Simulation summary

bare Ir(111), band of the bend of IrH bonded to 9 Ir (the higher in wavenumber of 2 such; one mode per cell) at the reacting site before the step Et* + H* → C2H6 (earlier: C2H6 dissociates at a bond to H), 1.0 nm² cell by PBEsol (remark: such values missed their lab check in r2SCAN+rVV10) => harmonic wavenumber 423 cm-1
hydroxyl-terminated monoclinic HfO2(-111) with 2.3 terminal and 2.3 bridged OH per nm², band of the symmetric In-C stretch of CH3 bonded to In (one mode per cell) at the reacting site after the step O-H* + InMe3 → O-InMe2* + CH4, 1.3 nm² cell by r2SCAN+rVV10 (remark: such values missed their lab check in r2SCAN+rVV10; noisy force constants; the product may have lower forms) => harmonic wavenumber 472 cm-1, harmonic wavenumber with D in place of H 428 cm-1
amorphous InGaZnO4 with 6.9 OH per nm², band of the O-H stretch of weakly hydrogen-bonded OH bonded to Ga and W (one mode per cell) at the reacting site after the step O-H* + WF6 → O-WF5* + HF, 1.2 nm² cell by rev-vdW-DF2 (remark: such values missed their lab check in r2SCAN+rVV10; one small patch, and a learned potential made the glass; the product may have lower forms) => harmonic wavenumber 3522 cm-1
zircon-type hafnium(IV) silicate, Ti_Hf–Al_Si pair, charge -1, Cs symmetry, local vibrational mode: the 2nd highest of 2, in a phonon gap by RPBE at r2SCAN's lattice (remark: its lab check passed, but had no case like this) => harmonic wavenumber 782 cm-1
bixbyite yttrium sesquioxide, Ge_Y–Al_Y pair, charge -1, C1 symmetry, local vibrational mode: the 2nd highest of 3 found about its light atoms, mainly a stretch of O-Al by r2SCAN (remark: its lab check passed, but had no case like this) => harmonic wavenumber 660 cm-1
β-Si3N4(10-10) with 4.5 NH2 and 4.5 NH per nm², band of the scissor of NH2 bonded to Hf and Si (mixed with the scissor of NH2 bonded to Si; one mode per cell) at the reacting site after the step N-H* + HfCl4 → N-HfCl3* + HCl, 1.3 nm² cell by PBEsol (remark: such values missed their lab check in r2SCAN+rVV10; the product may have lower forms) => harmonic wavenumber 1537 cm-1
bare Rh(111), band of the antisymmetric Rh-N stretch of NH2 bonded to two Rh (2 modes per cell) at the reacting site after the step N2H4 → NH2* + NH2* (N2H4 dissociates at its N-N bond), 1.0 nm² cell by r2SCAN+rVV10 (remark: such values missed their lab check in r2SCAN+rVV10; the product may have lower forms) => harmonic wavenumber (intensity-weighted mean) 369 cm-1, harmonic wavenumber with D in place of H 339 cm-1
α-cristobalite SiO2(101) with 4.9 single silanols per nm², band of the bend of OH bonded to Si (mixed with the Si-O stretch of OH bonded to Si; motion of the slab's own bonds; 2 modes per cell) at the reacting site before the step O-HfBr3* + H → O-HfBr2* + HBr (earlier: HfBr4 binds at O-H and loses Br as HBr), 1.6 nm² cell by r2SCAN+rVV10 (remark: such values missed their lab check in r2SCAN+rVV10; less sure, as it couples to atoms that were held) => harmonic wavenumber (intensity-weighted mean) 873 cm-1
hexagonal lanthanum sesquioxide, H_i–Al_La pair, charge -1, Cs symmetry, local vibrational mode: the 3rd highest of 7 by RPBE at r2SCAN's lattice => harmonic wavenumber (70-site cell, one k-point) 784 cm-1
diamond-cubic Ge (Fd-3m), Al on Ge's site next to As on Ge's site, at the measured lattice, charge 0, C3v symmetry, local vibrational mode: the 2nd highest of 2, mainly a stretch of As-Al by PBEsol => harmonic wavenumber (64-site cell, one k-point) 342 cm-1
zincblende gallium monoarsenide, O_As–B_Ga pair, charge +1, Cs symmetry, local vibrational mode: the 3rd highest of 4 by RPBE at r2SCAN's lattice (remark: the structure may be metastable in r2SCAN) => harmonic wavenumber (64-site cell, one k-point) 418 cm-1
wurtzite gallium mononitride (P6_3mc), Mg_Ga–Fe_Ga pair, charge -1, Cs symmetry, local vibrational mode: the highest of 3, in a phonon gap by HSE06 at r2SCAN's lattice (remark: its lab check passed, but had no case like this) => harmonic wavenumber 375 cm-1
4H-carborundum (P6_3mc), C_Si–B_Si pair, 4H polytype, charge 0, C1 symmetry, local vibrational mode: the 2nd highest of 5 found about its light atoms, mostly of atoms other than the defect's C and B, in a phonon gap by r2SCAN (remark: its lab check passed, but had no case like this; further local modes may be missing) => harmonic wavenumber 705 cm-1, harmonic wavenumber (¹⁰B in place of ¹¹B at the defect's B) 706 cm-1
alpha-tin(II) oxide (P4/nmm), H_i–K_Sn pair, charge 0, C1 but nearly Cs symmetry, local vibrational mode: the 2nd highest of 3, a bend or wag of H across its bond to O by RPBE at r2SCAN's lattice (remark: the structure may be metastable in r2SCAN) => harmonic wavenumber 1000 cm-1
hydroxylated α-Al2O3(0001), with 15.3 bridging OH per nm², band of the Al-O stretch of OH bonded to two Al (3 modes per cell) at the reacting site after the step O-H* + HfBr4 → O-HfBr3* + HBr, 1.4 nm² cell by rev-vdW-DF2 (remark: such values missed their lab check in r2SCAN+rVV10; the product may have lower forms; less sure, as it couples to atoms that were held) => harmonic wavenumber (intensity-weighted mean) 686 cm-1
zinc-blende ZnS(110), with one H2S for each top Zn, a third of them split into SH and H, gain peak (mostly the antisymmetric S-H stretch of hydrogen-bonded SH2 bonded to Zn) in the infrared difference spectrum (after less before, reacting groups only, field normal to the surface, 20 cm-1 line width) of the step S-H* + MoO2Cl2 → S-MoO2Cl* + HCl, 1.2 nm² cell by r2SCAN+rVV10 (remark: the product may have lower forms) => harmonic wavenumber 2323 cm-1
(111) face of silicon with one OH grafted onto each outermost silicon atom, band of the O-H stretch of weakly hydrogen-bonded OH bonded to Si (mixed with the O-H stretch of OH bonded to Si; one mode per cell) at the reacting site after the step O-H* + SiMe3(NMe2) → O-SiMe3* + HNMe2, 1.2 nm² cell by rev-vdW-DF2 (remark: an idealized termination; the product may have lower forms) => harmonic wavenumber 3631 cm-1
bare (0001)-oriented Ru, band of the symmetric Ru-N stretch of NH2 bonded to two Ru (one mode per cell) at the reacting site after the step NH3 → NH2* + H* (NH3 dissociates at a bond to H), 1.0 nm² cell by r2SCAN+rVV10 (remark: such values missed their lab check in r2SCAN+rVV10; the product may have lower forms) => harmonic wavenumber 517 cm-1, harmonic wavenumber with D in place of H 491 cm-1
bare (110)-oriented Mo, band of the Mo-O stretch of O bonded to C and three Mo (the higher in wavenumber of 2 such; one mode per cell) at the reacting site before the step OMe* → H2C=O* + H* (earlier: OMe is adsorbed alone), 1.1 nm² cell by r2SCAN+rVV10 (remark: such values missed their lab check in r2SCAN+rVV10) => harmonic wavenumber 383 cm-1, harmonic wavenumber with D in place of H 370 cm-1
zincite (zinc monoxide), Va_O–N_O pair, charge +2, Cs symmetry, local vibrational mode: the only one by r2SCAN (remark: its lab check passed, but had no case like this) => harmonic wavenumber 665 cm-1, harmonic wavenumber (¹⁵N in place of ¹⁴N at the defect's N) 646 cm-1
bare Au(111), band of the skeletal bend at N bonded to two Au and two C (mixed with the antisymmetric Au-N stretch of N bonded to two Au and two C; the lower in wavenumber of 2 such; one mode per cell) at the reacting site after the step SiMe3(NMe2) → SiMe3* + NMe2*, 1.2 nm² cell by PBEsol (remark: such values missed their lab check in r2SCAN+rVV10; the real surface's full reconstruction is left out; the product may have lower forms) => harmonic wavenumber 365 cm-1
2H-aluminium nitride, H_i–Ca_Al pair, charge +1, C1 symmetry, local vibrational mode: the highest of 3, mainly a stretch of N-H by HSE06 at r2SCAN's lattice => harmonic wavenumber 3374 cm-1
monoclinic zirconium(IV) oxide, C_O–Al_Zr pair, charge +2, at a 3-fold site of O, C1 symmetry, local vibrational mode: the highest of 2, mainly a stretch of O-C by r2SCAN (remark: its lab check passed, but had no case like this) => harmonic wavenumber 1193 cm-1, harmonic wavenumber (¹³C in place of ¹²C at the defect's C) 1164 cm-1, harmonic wavenumber (¹⁸O in place of ¹⁶O at an O 1.34 Å from the defect's C) 1172 cm-1
bare rutile TiO2(110), band of the Mo-O stretch of O bonded to Mo and Ti (mixed with the symmetric Mo-O stretch of O bonded to Mo and two Ti; one mode per cell) at the reacting site after the step MoO2Cl2 → MoO2Cl* + Cl*, 1.1 nm² cell by rev-vdW-DF2 (remark: such values missed their lab check in r2SCAN+rVV10; the product may have lower forms) => harmonic wavenumber 743 cm-1